La₂Al₇(201̄) surface [C2/m, #12] by DFT (r2SCAN) (remark: perhaps lowered by a distortion) => surface energy σ 0.94 J/m²
MnNi₁₄Al(101) surface [P4/mmm, #123] by DFT (r2SCAN) => surface energy σ 2.07 J/m²
CaZn₃Ga(110) surface [I4mm, #107] by DFT (r2SCAN) => surface energy σ 1.01 J/m²
Ti₃C₂As(202̄1) surface [P6₃/mmc, #194] by DFT (r2SCAN) => surface energy σ 1.87 J/m²
B2 NiGa(111) surface [Pm3̄m, #221], no spin by DFT (PBEsol) => surface energy σ 1.52 J/m²
SbAs₂Se₆(201̄) surface [C2/c, #15] by DFT (r2SCAN) => surface energy σ 0.11 J/m²
Ba₈PbZn₁₅O₂₄(111) surface [Fmm2, #42] by DFT (r2SCAN) => surface energy σ 0.70 J/m²
Pd15PtBi4 [P4/mmm], (112) surface by DFT (r2SCAN) => surface energy σ 1.23 J/m²